First-principles data

## Zr5Co4Ru (P4/mmm)
DFT (r2SCAN) results
μ_0M_s: 0.28 T
electron spin polarisation at εF: 55 %

## orthorhombic ScHf2Al3 (Imma, No. 74)
DFT (r2SCAN) results
μ_0M_s: 0.060 T
electron spin polarisation at εF: 12 %

## tetragonal SrCoZnP (P4/nmm, No. 129)
r2SCAN+rVV10 results
μ_0M_s: 0.073 T
electron spin polarisation at εF: 30 %

## orthorhombic Rb2LiPuBr5 (Cmc21, No. 36)
r2SCAN+U results
μ_0M_s: 0.22 T

## monoclinic Co7Sb2O12 (C2, No. 5)
r2SCAN+U results
μ_0M_s: 0.15 T

## lacunar spinel AlV4S8 (F-43m, No. 216)
DFT (r2SCAN) results
μ_0M_s: 0.26 T
electron spin polarisation at εF: -100 %

## Ca2AlTiO5 (Cc)
r2SCAN+U results
μ_0M_s: 0.10 T

## La4MgIn (C2/m)
DFT (r2SCAN) results
μ_0M_s: 0.007 T
electron spin polarisation at εF: -4 %

## orthorhombic Zr6IrCu5 (Cmmm, No. 65)
DFT (r2SCAN) results
μ_0M_s: 0.11 T
electron spin polarisation at εF: -9 %

## tetragonal Li2SrNbF8 (I-4, No. 82)
DFT (r2SCAN) results
μ_0M_s: 0.081 T

## monoclinic manganese(III) metaphosphate (Cc, No. 9)
r2SCAN+U results
μ_0M_s: 0.29 T

## triclinic PbY6O12 (P-1, No. 2)
DFT (r2SCAN) results
μ_0M_s: 0.044 T

## monoclinic Mn3V(PO4)4 (Pm, No. 6)
r2SCAN+U results
μ_0M_s: 0.25 T

## monoclinic FeNi8Pt2 (C2/m, No. 12)
DFT (r2SCAN) results
μ_0M_s: 0.88 T
electron spin polarisation at εF: -65 %

## triclinic C26H26Cl4P2W (P-1, No. 2)
r2SCAN+rVV10 results
μ_0M_s: 0.036 T

## tetragonal Y2Ni2Pt5Ga (P4/mbm, No. 127)
DFT (r2SCAN) results
μ_0M_s: 0.045 T
electron spin polarisation at εF: -22 %